An O atom (neighbours Ga at 1.84 Å (which has 4 O), In at 2.10 Å (4 O), In at 2.14 Å (4 O); 3.48 Å from the defect) at an O vacancy (charge 0; the missing O was bonded to 3 In and 1 Zn; nearest metals In at 1.7 Å, Zn at 2.0 Å, In at 2.5 Å, In at 2.9 Å and In at 2.9 Å) in reduced-density amorphous InGaZnO4 (ρ = 5.53 g cm⁻³) was studied in LAK with a full core hole on r²SCAN geometries (remark: such values missed their lab check; a learned potential made the glass), where its O K-edge NEXAFS onset shift referenced to the same atom without the defect equals -0.10 eV and its shift in the center of gravity of the O K-edge absorption relative to the same atom without the defect equals 0.08 eV. Within r²SCAN with a full core hole, an O atom (neighbours Ga at 1.83 Å (which has 4 O), Zn at 1.89 Å (5 O), In at 2.16 Å (5 O); 2.97 Å from the defect) at an O vacancy (charge 0; the missing O was bonded to 2 In and 1 Ga; nearest metals Ga at 1.5 Å, In at 2.4 Å, In at 2.5 Å, Zn at 2.9 Å and Ga at 2.9 Å) in amorphous In-Ga-Zn oxide (In:Ga:Zn = 2:3:1) (remark: such values missed their lab check; a learned potential made the glass) is found to have an O K-edge NEXAFS onset shift referenced to the same atom without the defect of -0.28 eV and a shift in the center of gravity of the O K-edge absorption relative to the same atom without the defect of -0.01 eV. Within LAK with a full core hole on r²SCAN geometries, an O atom (of a hydroxyl; neighbours In at 2.23 Å (which has 6 O), In at 2.30 Å (6 O), In at 2.48 Å (6 O); H at 0.974 Å; 0.97 Å from the defect) at interstitial H (charge +1; as a hydroxyl; nearest metals In at 2.6 Å, Zn at 2.7 Å, In at 2.8 Å, In at 2.8 Å and Ga at 2.9 Å) in amorphous In-Ga-Zn oxide (In:Ga:Zn = 5:1:6) (remark: such values missed their lab check; a learned potential made the glass) is found to have an O K-edge NEXAFS onset shift referenced to the same atom without the defect of 2.13 eV and a shift in the center of gravity of the O K-edge absorption relative to the same atom without the defect of 0.84 eV. Within r²SCAN with a full core hole, an O atom (of a hydroxyl; neighbours In at 2.21 Å (which has 6 O), In at 2.30 Å (5 O), In at 2.37 Å (6 O); H at 0.970 Å; 0.97 Å from the defect) at interstitial H (charge +1; as a hydroxyl; nearest metals In at 2.6 Å, In at 2.6 Å, In at 2.9 Å, In at 3.4 Å and In at 3.5 Å) in amorphous In-Zn-O with In:Zn = 2:1 (remark: such values missed their lab check; a learned potential made the glass) is found to have an O K-edge NEXAFS onset shift referenced to the same atom without the defect of 2.15 eV and a shift in the center of gravity of the O K-edge absorption relative to the same atom without the defect of 0.88 eV. Within r²SCAN with a full core hole, the O atom (of those within 4 Å) whose 1s level changes most at an O vacancy (charge 0) in non-crystalline In–Ga–Zn oxide with [In]:[Ga]:[Zn] = 1:3:6 (remark: such values missed their lab check; a learned potential made the glass; some sites may ionize in a larger cell; some sites include a lasting rearrangement of the glass) is found to have a chemical shift of the O K-edge NEXAFS onset from the same atom's defect-free value, mean across the 9 sites with 1 Ga and 3 Zn in the first coordination shell of -0.33 eV, an O K-edge NEXAFS onset shift from the defect-free reference at the same atom, averaged over 5 sites with 1 In, 1 Ga and 2 Zn nearest neighbors of -0.22 eV, a chemical shift of the O K-edge NEXAFS onset from the same atom's defect-free value, mean across the 3 sites with 1 In and 3 Zn in the first coordination shell of -0.34 eV, a shift of the intensity-weighted mean energy of the oxygen K-edge absorption from the same atom's defect-free value, averaged across 33 sites of -0.05 eV, a defect-induced shift of the O K-edge XAS centroid for the same atom (lowest of 33 sites) of -0.38 eV and a shift in the center of gravity of the O K-edge absorption spectrum relative to the same atom in the defect-free structure, highest value among 33 sites of 0.25 eV. Within LAK with a full core hole on r²SCAN geometries, an O atom (neighbours Ga at 1.81 Å (which has 4 O), Zn at 1.93 Å (4 O), Ga at 1.93 Å (5 O); 3.43 Å from the defect) at an O vacancy (charge +2; the missing O was bonded to 2 Ga and 1 Zn; nearest metals Ga at 1.9 Å, Ga at 2.0 Å, Zn at 2.0 Å, Zn at 3.2 Å and Ga at 3.3 Å) in amorphous Ga-Zn-O with Ga:Zn = 2:1 (remark: such values missed their lab check; a learned potential made the glass; includes a lasting rearrangement of the glass) is found to have an O K-edge NEXAFS onset shift referenced to the same atom without the defect of -0.23 eV and a shift in the center of gravity of the O K-edge absorption relative to the same atom without the defect of 0.10 eV. An O atom (neighbours In at 2.10 Å (which has 5 O), In at 2.15 Å (5 O), In at 2.21 Å (5 O), In at 2.52 Å (6 O); 2.56 Å from the defect) at an O vacancy (charge 0; the missing O was bonded to 3 In; nearest metals In at 1.5 Å, In at 2.1 Å, In at 2.5 Å, Zn at 2.8 Å and Zn at 3.3 Å) in non-crystalline In–Ga–Zn oxide with [In]:[Ga]:[Zn] = 4:2:3 was studied in LAK with a full core hole on r²SCAN geometries (remark: such values missed their lab check; a learned potential made the glass), where its O K-edge NEXAFS onset shift referenced to the same atom without the defect equals -0.63 eV and its shift in the center of gravity of the O K-edge absorption relative to the same atom without the defect equals 0.02 eV. An O atom (of a hydroxyl; neighbours Ga at 1.87 Å (which has 4 O), Zn at 2.10 Å (5 O); H at 0.985 Å; 0.98 Å from the defect) at interstitial H (charge +1; as a hydroxyl; nearest metals Ga at 2.4 Å, Ga at 2.8 Å, Ga at 2.8 Å, Zn at 2.8 Å and Ga at 2.9 Å) in non-crystalline In–Ga–Zn oxide with [In]:[Ga]:[Zn] = 1:2:1 was studied in r²SCAN with half a core hole (remark: such values missed their lab check; a learned potential made the glass; includes a lasting rearrangement of the glass), where its O K-edge NEXAFS onset shift referenced to the same atom without the defect equals 2.03 eV and its shift in the center of gravity of the O K-edge absorption relative to the same atom without the defect equals 0.94 eV. Within r²SCAN with a full core hole, an O atom (neighbours Ga at 1.88 Å (which has 5 O), Ga at 2.08 Å (5 O), In at 2.17 Å (5 O), In at 2.34 Å (5 O); 1.56 Å from the defect) at an O vacancy (charge +2; the missing O was bonded to 2 In and 1 Ga; nearest metals Ga at 2.0 Å, In at 2.1 Å, In at 2.5 Å, In at 3.0 Å and In at 3.2 Å) in amorphous In-Ga-O with In:Ga = 1:2 (remark: such values missed their lab check; a learned potential made the glass) is found to have an O K-edge NEXAFS onset shift referenced to the same atom without the defect of 0.28 eV and a shift in the center of gravity of the O K-edge absorption relative to the same atom without the defect of -0.02 eV. An O atom (neighbours Zn at 1.83 Å (which has 3 O), Zn at 1.89 Å (5 O), Zn at 1.94 Å (4 O); 3.22 Å from the defect) at an O vacancy (charge +2; the missing O was bonded to 4 Zn; nearest metals Zn at 2.3 Å, Zn at 2.7 Å, Zn at 2.8 Å, Zn at 3.4 Å and Zn at 3.7 Å) in amorphous Ga-Zn-O with Ga:Zn = 1:5 was studied in r²SCAN with half a core hole (remark: such values missed their lab check; a learned potential made the glass), where its O K-edge NEXAFS onset shift referenced to the same atom without the defect equals -0.75 eV and its shift in the center of gravity of the O K-edge absorption relative to the same atom without the defect equals -0.25 eV. Within r²SCAN with half a core hole, an O atom (of a hydroxyl; neighbours Ga at 2.07 Å (which has 5 O), In at 2.24 Å (6 O), In at 2.26 Å (6 O); H at 0.978 Å; 0.98 Å from the defect) at interstitial H (charge +1; as a hydroxyl; nearest metals In at 2.4 Å, Ga at 2.5 Å, In at 2.6 Å, Ga at 3.0 Å and Ga at 3.4 Å) in amorphous In-Ga-O with In:Ga = 1:5 (remark: such values missed their lab check; a learned potential made the glass) is found to have an O K-edge NEXAFS onset shift referenced to the same atom without the defect of 1.87 eV and a shift in the center of gravity of the O K-edge absorption relative to the same atom without the defect of 1.19 eV. Within r²SCAN with half a core hole, an O atom (neighbours Ga at 1.90 Å (which has 4 O), In at 2.15 Å (5 O), In at 2.32 Å (6 O), In at 2.32 Å (6 O); 2.04 Å from the defect) at an O vacancy (charge +2; the missing O was bonded to 2 In and 1 Ga; nearest metals Ga at 1.8 Å, In at 2.0 Å, In at 2.5 Å, In at 3.4 Å and Zn at 3.5 Å) in non-crystalline In–Ga–Zn oxide with [In]:[Ga]:[Zn] = 3:1:1 (remark: such values missed their lab check; a learned potential made the glass; includes a lasting rearrangement of the glass) is found to have an O K-edge NEXAFS onset shift referenced to the same atom without the defect of 0.46 eV and a shift in the center of gravity of the O K-edge absorption relative to the same atom without the defect of 0.03 eV. Within r²SCAN with a full core hole, an O atom (of a hydroxyl; neighbours Zn at 2.07 Å (which has 4 O), In at 2.22 Å (6 O), In at 2.35 Å (6 O); H at 0.974 Å; 0.97 Å from the defect) at interstitial H (charge +1; as a hydroxyl; nearest metals Zn at 2.4 Å, In at 2.5 Å, Zn at 2.5 Å, In at 2.6 Å and Zn at 3.0 Å) in amorphous In-Zn-O with In:Zn = 1:3 (remark: such values missed their lab check; a learned potential made the glass) is found to have an O K-edge NEXAFS onset shift referenced to the same atom without the defect of 2.04 eV and a shift in the center of gravity of the O K-edge absorption relative to the same atom without the defect of 0.83 eV. An O atom (neighbours In at 2.05 Å (which has 4 O), In at 2.07 Å (5 O), In at 2.11 Å (5 O); 2.75 Å from the defect) at an O vacancy (charge 0; the missing O was bonded to 3 In; nearest metals In at 1.9 Å, In at 2.5 Å, In at 2.5 Å, In at 3.1 Å and In at 3.3 Å) in amorphous In-Zn oxide (In:Zn = 5:1) was studied in LAK with a full core hole on r²SCAN geometries (remark: such values missed their lab check; a learned potential made the glass; it may ionize in a larger cell), where its O K-edge NEXAFS onset shift referenced to the same atom without the defect equals -0.32 eV and its shift in the center of gravity of the O K-edge absorption relative to the same atom without the defect equals 0.00 eV. Within r²SCAN with a full core hole, an O atom (neighbours Ga at 1.86 Å (which has 4 O), Ga at 1.90 Å (4 O), Ga at 2.03 Å (5 O); 2.52 Å from the defect) at an O vacancy (charge +2; the missing O was bonded to 1 In and 2 Ga; nearest metals Ga at 2.6 Å, In at 2.6 Å, Ga at 2.8 Å, Ga at 3.0 Å and Ga at 3.2 Å) in non-crystalline In–Ga–Zn oxide with [In]:[Ga]:[Zn] = 1:4:1 (remark: such values missed their lab check; a learned potential made the glass) is found to have an O K-edge NEXAFS onset shift referenced to the same atom without the defect of 0.40 eV and a shift in the center of gravity of the O K-edge absorption relative to the same atom without the defect of -0.28 eV. Within r²SCAN with a full core hole, an O atom (neighbours Zn at 1.99 Å (which has 3 O), Zn at 2.01 Å (4 O), In at 2.14 Å (5 O), In at 2.19 Å (6 O); 3.48 Å from the defect) at an O vacancy (charge +2; the missing O was bonded to 2 In and 1 Zn; nearest metals In at 2.1 Å, Zn at 2.2 Å, In at 2.3 Å, Zn at 2.6 Å and Zn at 3.2 Å) in amorphous In-Zn-O with In:Zn = 1:2 (remark: such values missed their lab check; a learned potential made the glass) is found to have an O K-edge NEXAFS onset shift referenced to the same atom without the defect of -0.19 eV and a shift in the center of gravity of the O K-edge absorption relative to the same atom without the defect of 0.05 eV. An O atom (neighbours Ga at 1.81 Å (which has 4 O), In at 2.14 Å (6 O), In at 2.21 Å (5 O); 3.12 Å from the defect) at an O vacancy (charge 0; the missing O was bonded to 1 In, 1 Ga and 2 Zn; nearest metals Ga at 1.7 Å, Zn at 2.0 Å, In at 2.4 Å, Zn at 2.5 Å and Ga at 3.2 Å) in non-crystalline In–Ga–Zn oxide with [In]:[Ga]:[Zn] = 3:2:1 was studied in r²SCAN with a full core hole (remark: such values missed their lab check; a learned potential made the glass), where its O K-edge NEXAFS onset shift referenced to the same atom without the defect equals -0.63 eV and its shift in the center of gravity of the O K-edge absorption relative to the same atom without the defect equals 0.18 eV. Within LAK with a full core hole on r²SCAN geometries, an O atom (neighbours Ga at 1.96 Å (which has 4 O), Zn at 1.97 Å (4 O), Zn at 2.14 Å (4 O), Zn at 2.14 Å (4 O); 1.78 Å from the defect) at an O vacancy (charge +2; the missing O was bonded to 1 Ga and 3 Zn; nearest metals Ga at 1.8 Å, Zn at 2.0 Å, Zn at 2.3 Å, Zn at 2.5 Å and Ga at 2.9 Å) in non-crystalline In–Ga–Zn oxide with [In]:[Ga]:[Zn] = 1:1:4 (remark: such values missed their lab check; a learned potential made the glass) is found to have an O K-edge NEXAFS onset shift referenced to the same atom without the defect of 0.25 eV and a shift in the center of gravity of the O K-edge absorption relative to the same atom without the defect of -0.37 eV. Within LAK with a full core hole on r²SCAN geometries, an O atom (neighbours Ga at 1.85 Å (which has 4 O), In at 2.08 Å (5 O), In at 2.31 Å (5 O); 2.19 Å from the defect) at an O vacancy (charge +2; the missing O was bonded to 2 In and 2 Ga; nearest metals In at 2.1 Å, Ga at 2.2 Å, In at 2.2 Å, Ga at 2.5 Å and Ga at 3.7 Å) in amorphous In-Ga-O with In:Ga = 2:1 (remark: such values missed their lab check; a learned potential made the glass) is found to have an O K-edge NEXAFS onset shift referenced to the same atom without the defect of -0.91 eV and a shift in the center of gravity of the O K-edge absorption relative to the same atom without the defect of -0.16 eV. Within r²SCAN with a full core hole, an O atom (of a hydroxyl; neighbours Zn at 2.07 Å (which has 4 O), In at 2.27 Å (6 O), In at 2.37 Å (6 O); H at 0.970 Å; 0.97 Å from the defect) at interstitial H (charge +1; as a hydroxyl; nearest metals Zn at 2.4 Å, In at 2.7 Å, In at 2.7 Å, In at 2.8 Å and Zn at 2.9 Å) in non-crystalline In–Ga–Zn oxide with [In]:[Ga]:[Zn] = 2:1:2 (remark: such values missed their lab check; a learned potential made the glass) is found to have an O K-edge NEXAFS onset shift referenced to the same atom without the defect of 1.78 eV and a shift in the center of gravity of the O K-edge absorption relative to the same atom without the defect of 0.83 eV. An O atom (neighbours Zn at 1.88 Å (which has 4 O), Zn at 1.91 Å (4 O), Zn at 1.93 Å (4 O); 2.98 Å from the defect) at an O vacancy (charge 0; the missing O was bonded to 2 In, 1 Ga and 1 Zn; nearest metals In at 2.3 Å, In at 2.4 Å, Zn at 2.5 Å, Ga at 3.0 Å and Zn at 3.2 Å) in non-crystalline In–Ga–Zn oxide with [In]:[Ga]:[Zn] = 2:1:3 was studied in r²SCAN with half a core hole (remark: such values missed their lab check; a learned potential made the glass), where its O K-edge NEXAFS onset shift referenced to the same atom without the defect equals -0.60 eV and its shift in the center of gravity of the O K-edge absorption relative to the same atom without the defect equals -0.13 eV. Within r²SCAN with a full core hole, an O atom (of a hydroxyl; neighbours Zn at 1.98 Å (which has 5 O), Ga at 2.11 Å (5 O), Ga at 2.18 Å (5 O); H at 0.969 Å; 0.97 Å from the defect) at interstitial H (charge +1; as a hydroxyl; nearest metals Ga at 2.4 Å, Zn at 2.4 Å, Ga at 2.6 Å, Ga at 3.1 Å and Ga at 3.2 Å) in amorphous Ga-Zn oxide (Ga:Zn = 5:1) (remark: such values missed their lab check; a learned potential made the glass) is found to have an O K-edge NEXAFS onset shift referenced to the same atom without the defect of 1.70 eV and a shift in the center of gravity of the O K-edge absorption relative to the same atom without the defect of 0.34 eV. An O atom (of a hydroxyl; neighbours Zn at 1.93 Å (which has 4 O), Zn at 1.97 Å (4 O); H at 0.982 Å; 0.98 Å from the defect) at interstitial H (charge +1; as a hydroxyl; nearest metals Zn at 2.4 Å, Zn at 2.6 Å, Zn at 2.6 Å, Zn at 2.8 Å and Zn at 2.9 Å) in amorphous In-Zn oxide (In:Zn = 1:5) was studied in r²SCAN with half a core hole (remark: such values missed their lab check; a learned potential made the glass; includes a lasting rearrangement of the glass), where its O K-edge NEXAFS onset shift referenced to the same atom without the defect equals 1.53 eV and its shift in the center of gravity of the O K-edge absorption relative to the same atom without the defect equals 1.42 eV. Within r²SCAN with a full core hole, an O atom (neighbours Zn at 1.98 Å (which has 4 O), Zn at 1.98 Å (4 O), Zn at 2.01 Å (4 O), Zn at 2.03 Å (4 O); 2.69 Å from the defect) at an O vacancy (charge +2; the missing O was bonded to 1 Ga and 2 Zn; nearest metals Zn at 1.9 Å, Ga at 2.4 Å, Zn at 2.4 Å, Ga at 2.7 Å and Zn at 2.8 Å) in amorphous Ga-Zn oxide (Ga:Zn = 1:1) (remark: such values missed their lab check; a learned potential made the glass) is found to have an O K-edge NEXAFS onset shift referenced to the same atom without the defect of 0.43 eV and a shift in the center of gravity of the O K-edge absorption relative to the same atom without the defect of -0.06 eV.